DFT results

| Compound | Symmetry | System | Theory | Remark | Result |
|---|---|---|---|---|---|
| AgAl6 | C2/m | neutral Ag-on-Al antisite (next to 2 Ag and 10 Al), 28-atom cell | DFT (PBE) | - | mean density of states in a window of roughly ±0.4 eV centred on EF 0.410 states/eV per atom |
| CoNi3Si4 | Pm | under +2% of biaxial strain in the (100) plane (on the ordered crystal's own axes) | DFT (PBE) | - | mean density of states in a window of roughly ±0.4 eV centred on EF 0.308 states/eV per atom |
| omega-tungsten diboride | - | B-site C (C_{B}) (site 2 of 3), doped with 12.5% carbon | DFT (PBEsol) | - | mean density of states in a window of roughly ±0.4 eV centred on EF 0.386 states/eV per atom |
| HfAgGa2 | P4/mmm, No. 123 | - | r²SCAN+rVV10 | - | mean density of states in a window of roughly ±0.4 eV centred on EF 0.325 states/eV per atom |
| Pb4C3Ge | P-4m2, No. 115 | - | PBE+D3 | doubtful: the average over energy may be far from the value at the Fermi level itself, and can even change the other way | mean density of states in a window of roughly ±0.4 eV centred on EF 0.222 states/eV per atom |
| Nb4W8TaMo | Amm2, No. 38 | - | SCAN | - | mean density of states in a window of roughly ±0.4 eV centred on EF 0.484 states/eV per atom |
| Fe3Co2Ni | P4/mmm, No. 123 | neutral Fe on the Ni site (Fe_{Ni}), simulation box of 24 atoms | DFT (r2SCAN) | - | mean density of states in a window of roughly ±0.4 eV centred on EF 0.653 states/eV per atom; spin polarization near the Fermi level -59.33 %; total magnetic moment per cell 54.29 μB; highest spin moment of any atom 2.971 μB |
| yttrium dialuminide | Fd-3m, No. 227 | Al-site Pb (Pb_{Al}), 1/16 substitution | DFT (PBEsol) | - | mean density of states in a window of roughly ±0.4 eV centred on EF 0.469 states/eV per atom |
| HfSnS2Te2 | P3m1, No. 156 | Sn-site Ga (Ga_{Sn}), -0.5% biaxial strain in the (0001) plane, 1/4 doping | rev-vdW-DF2 | - | mean density of states in a window of roughly ±0.4 eV centred on EF 0.309 states/eV per atom |
| CoPtSi2 | Pmc21, No. 26 | Co-site Cu (Cu_{Co}), 1/8 substitution | DFT (PBE) | - | mean density of states in a window of roughly ±0.4 eV centred on EF 0.270 states/eV per atom |
| TaMoS2Te2 | P-6m2, No. 187 | Mo-site Sc (Sc_{Mo}), 1/4 substitution | rev-vdW-DF2 | doubtful | mean density of states in a window of roughly ±0.4 eV centred on EF 0.691 states/eV per atom |
| Al2Ga4As3I3 | Cm | - | PBEsol+D3(BJ) | - | mean density of states in a window of roughly ±0.4 eV centred on EF 0.179 states/eV per atom |
| PtSeS | P3m1, No. 156 | - | LDA (VWN) | - | mean density of states in a window of roughly ±0.4 eV centred on EF 0.162 states/eV per atom |
| B1 chromium monocarbide | - | - | DFT (r2SCAN) | - | mean density of states in a window of roughly ±0.4 eV centred on EF 0.426 states/eV per atom; spin polarization near the Fermi level 65.69 %; highest spin moment of any atom 2.185 μB |
| FeCoNi | I4mm, No. 107 | Ni-site Zn (Zn_{Ni}), doped with 20% zinc | DFT (PBE) | - | mean density of states in a window of roughly ±0.4 eV centred on EF 1.060 states/eV per atom; spin polarization near the Fermi level -54.88 %; total magnetic moment per cell 22.73 μB; highest spin moment of any atom 2.567 μB |
| Zn2Al3 | C2/m | Hg substituting for Zn, 1 in 14 | revPBE | - | mean density of states in a window of roughly ±0.4 eV centred on EF 0.343 states/eV per atom |
| RbCu4S3 | P4/mmm, No. 123 | - | DFT (PBE) | doubtful | mean density of states in a window of roughly ±0.4 eV centred on EF 0.409 states/eV per atom |
| NbMoS4 | P-6m2, No. 187 | Mo-site Sb (Sb_{Mo}), 1/4 substitution | GFN1-xTB (tight binding) | doubtful: it relaxed to a cell whose proportions differ from the given one's by over 8% | mean density of states in a window of roughly ±0.4 eV centred on EF 0.690 states/eV per atom |
| PtNiSi2 | Pmc21, No. 26 | neutral Si vacancy (V_{Si}) (next to 4 Ni, 2 Pt and 2 Si), simulation box of 32 atoms | DFT (PBEsol) | - | mean density of states in a window of roughly ±0.4 eV centred on EF 0.257 states/eV per atom |
| Nb6CN2 | P-31m | - | WC | - | mean density of states in a window of roughly ±0.4 eV centred on EF 0.382 states/eV per atom |
| W2Mo3 | C2/m, No. 12 | - | DFT (PBEsol) | - | mean density of states in a window of roughly ±0.4 eV centred on EF 0.582 states/eV per atom |
| Ti2HfCN2 | Imm2, No. 44 | neutral Ti vacancy (V_{Ti}) (site 2 of 2), simulation box of 30 atoms | DFT (r2SCAN) | - | mean density of states in a window of roughly ±0.4 eV centred on EF 0.268 states/eV per atom |
| RhCo | R-3m, No. 166 | Rh-site Ni (Ni_{Rh}), 1/16 substitution | r²SCAN+rVV10 | - | mean density of states in a window of roughly ±0.4 eV centred on EF 1.000 states/eV per atom; spin polarization near the Fermi level -56.45 %; total magnetic moment per cell 43.04 μB; highest spin moment of any atom 2.184 μB |
| half-Heusler MnPtSn | - | Pt-site Ir (Ir_{Pt}), doped with 25% iridium | DFT (PBEsol) | - | mean density of states in a window of roughly ±0.4 eV centred on EF 0.656 states/eV per atom; spin polarization near the Fermi level -18.06 %; total magnetic moment per cell 14.1 μB; highest spin moment of any atom 3.557 μB |
| SrCa3 | Pm-3m | - | WC | - | mean density of states in a window of roughly ±0.4 eV centred on EF 1.229 states/eV per atom |
| WVS3Se | P3m1, No. 156 | Se-site Te (Te_{Se}), 1/4 substitution | DFT-LDA | - | mean density of states in a window of roughly ±0.4 eV centred on EF 0.390 states/eV per atom; spin polarization near the Fermi level -9.49 %; total magnetic moment per cell 2.316 μB; highest spin moment of any atom 0.485 μB |
| Ga3AsN2 | I-4m2, No. 119 | - | DFT (PBE) | - | mean density of states in a window of roughly ±0.4 eV centred on EF 0.084 states/eV per atom |
| LiIrGa2 | I4/mmm, No. 139 | Ir-site Pd (Pd_{Ir}), doped with 12.5% palladium and biaxially strained by +1.5% in the (001) plane | rSCAN | - | mean density of states in a window of roughly ±0.4 eV centred on EF 0.356 states/eV per atom |
| PbSiGeC | I212121, No. 24 | - | DFT (PBE) | - | mean density of states in a window of roughly ±0.4 eV centred on EF 0.101 states/eV per atom |
| RhNiAs | P4/nmm, No. 129 | neutral Rh on the Ni site (Rh_{Ni}), simulation box of 24 atoms | LAK | doubtful | mean density of states in a window of roughly ±0.4 eV centred on EF 0.261 states/eV per atom |
| Zr2Au | I4/mmm, No. 139 | - | DFT (PBE) | - | mean density of states in a window of roughly ±0.4 eV centred on EF 0.689 states/eV per atom |
| tungsten monoboride | C2/c, No. 15 | neutral W vacancy (V_{W}), simulation box of 32 atoms | DFT (r2SCAN) | - | mean density of states in a window of roughly ±0.4 eV centred on EF 0.293 states/eV per atom |